TiNbO4 (Cmmm) by r2SCAN => net moment 0.13 μB/atom
F6Fe2He (Fm-3m, cubic) by r2SCAN+U fit to orders, Monte Carlo => Néel temperature by the fit to orders 462 K
AuCaSb (P63mc, hexagonal) by r2SCAN => density 7.92 g/cm³, energy above competing phases -104 meV/atom, states at Fermi level 0.02 per eV per atom
NaTiH4 (P-6) by r2SCAN => net moment 0.17 μB/atom
Li2MgTh2N4 (R-3m) by HSE06+D3 => energy of formation -1.27 eV/atom
Mn3Rh3IrSb (R3m) by r2SCAN+rVV10 => net moment 1.75 μB/atom
FeO (P4/nmm) by r2SCAN+rVV10 => density 6.28 g/cm³, energy above competing phases 188 meV/atom, cohesive energy 5.17 eV/atom, states at Fermi level 0.41 per eV per atom; vs measured: FeO (Fm-3m): cohesive energy 932 kJ/mol, or 4.83 eV per atom (heats of formation); FeO (cubic, Fm-3m): density 5700 kg/m³, or 5.7 g/cm³ (298 K)
AcO3Tc (R-3c, rhombohedral) by r2SCAN => density 9.34 g/cm³, energy above competing phases 111 meV/atom, cohesive energy 6.21 eV/atom, states at Fermi level 0.32 per eV per atom
CoFeO5V (C2/c, monoclinic), transition: Néel by r2SCAN+U fit to orders, mean field => mean-field Néel temperature by the fit to orders 446 K
B1 indium antimonide by r2SCAN => density 6.96 g/cm³, cohesive energy 2.52 eV/atom, states at Fermi level 0.629 per eV per atom; vs measured: InSb (F-43m): cohesive energy 2.78 eV per atom (enthalpy of atomisation); InSb (cubic, F-43m): density 5.775 g/cm³ (300 K)
MnO6Sr2V (I4/mmm, tetragonal) by r2SCAN => largest atomic moment 3.17 μB, magnetisation 0.40 T
NiCoSe2 (P-4m2) by r2SCAN => volume 19.2 Å³/atom
CoCr2O7 (C2, monoclinic) by r2SCAN+U => volume 13.5 Å³/atom
Cs2O12SrV4 (P4/mmm, tetragonal) by r2SCAN+rVV10 => net moment 0.00 μB/atom
K3Li2CuSe3 (P-4m2) by r2SCAN => computed band gap 1.54 eV
CsCuO (Cmcm) by PBE => energy of formation -0.96 eV/atom